First-principles data

VTlN2 (Fd-3m, no. 227) / SG4 (remark: without LO-TO splitting) / highest Γ-point phonon frequency: 1089 cm-1
MoNb (Imm2, no. 44) / PET-OMAD-S (machine-learned potential) (remark: without LO-TO splitting) / highest Γ-point phonon frequency: 255 cm-1